An ordered monolayer of the phosphonic acid C12H27O3P (R-PO(OH)2 → RPO3* + H2, R = dodecyl) on bare Cu(111) (4.55 molecules per nm², 1 per cell) was studied in r2SCAN+rVV10 on rev-vdW-DF2 geometries (remark: this kind of calculation missed its lab check; such changes were mostly too negative), where its coating-induced work function change equals -1.16 eV.

An ordered monolayer of the thiol C6H5F9S (R-SH → RS* + ½ H2, R = 1H,1H,2H,2H-perfluorohexyl) on bare W(110) (2.36 molecules per nm², 1 per cell) was studied in r2SCAN+rVV10 on rev-vdW-DF2 geometries (remark: this kind of calculation missed its lab check; such changes were mostly too negative), where its coating-induced work function change equals -1.18 eV.

Within BEEF-vdW on rev-vdW-DF2 geometries, an ordered monolayer of the thiol C12H26S (R-SH → RS* + H*, R = dodecyl, H* on a surface anion) on unfunctionalized Cu₂O(111) (4.84 molecules per nm², 3 per cell) (remark: this kind of calculation missed its lab check; such changes were mostly too negative; a non-stoichiometric surface may be more stable; the molecules pull a cation off the surface, and may etch it) is found to have a work function change upon coating (vacuum level shift, no band bending) of -1.35 eV.

Within r2SCAN+rVV10 on rev-vdW-DF2 geometries, an ordered monolayer of the carboxylic acid C7H6O2 (R-COOH → RCOO* + ½ H2, R = phenyl) on bare Mo(110) (3.58 molecules per nm², 1 per cell) (remark: this kind of calculation missed its lab check; such changes were mostly too negative; a carboxylate has bent over, and binds through its carbon too) is found to have a coating-induced work function change of -0.85 eV.

An ordered monolayer of the phosphonic acid C12H27O3P (R-PO(OH)2 → RPO3H* + H*, R = dodecyl, H* on a surface anion) on α-Al₂O₃ (surface orientation (0001), no adsorbates) (2.56 molecules per nm², 1 per cell) was studied in optB88-vdW on rev-vdW-DF2 geometries (remark: this kind of calculation missed its lab check; such changes were mostly too negative; protons moved, so the layer isn't quite the equation's product; includes a rearrangement of the surface), where its work function change upon coating (vacuum level shift, no band bending) equals -0.33 eV.

Within BEEF-vdW on rev-vdW-DF2 geometries, an ordered monolayer of the phosphonic acid C6H7O3P (R-PO(OH)2 → RPO3H* + H*, R = phenyl, H* on a surface anion) on unmodified HfO₂(1̄11) in the monoclinic phase (2.29 molecules per nm², 1 per cell) (remark: this kind of calculation missed its lab check; such changes were mostly too negative; protons moved, so the layer isn't quite the equation's product) is found to have a work function change upon coating (vacuum level shift, no band bending) of -1.30 eV.

Within BEEF-vdW on rev-vdW-DF2 geometries, an ordered monolayer of the carboxylic acid C7H6O2 (R-COOH → RCOO* + ½ H2, R = phenyl) on bare TiN(100) (3.74 molecules per nm², 1 per cell) (remark: this kind of calculation missed its lab check; such changes were mostly too negative) is found to have a coating-induced work function change of -0.06 eV.

Within BEEF-vdW on rev-vdW-DF2 geometries, an ordered monolayer of the thiol C4H10S (R-SH → RS* + ½ H2, R = butyl) on adsorbate-free Au(111) surface (3.92 molecules per nm², 2 per cell) (remark: this kind of calculation missed its lab check; without the metal adatoms that real thiolates bind; such changes were mostly too negative; without the herringbone reconstruction) is found to have a coating-induced work function change of -1.12 eV.

Within r2SCAN+rVV10 on rev-vdW-DF2 geometries, an ordered monolayer of the thiol C12H10S (R-SH → RS* + H*, R = biphenyl-4-yl, H* on a surface anion) on clean anatase TiO₂(101) surface (5.17 molecules per nm², 2 per cell) (remark: this kind of calculation missed its lab check; such changes were mostly too negative) is found to have a work function change upon coating (vacuum level shift, no band bending) of -0.92 eV.

An ordered monolayer of the sulfonic acid C18H38O3S (R-SO3H → RSO3* + ½ H2, R = octadecyl) on adsorbate-free Ru(0001) surface (4.54 molecules per nm², 2 per cell) was studied in optB88-vdW on rev-vdW-DF2 geometries (remark: this kind of calculation missed its lab check; such changes were mostly too negative; noisy by about 0.05 eV), where its coating-induced work function change equals -2.97 eV.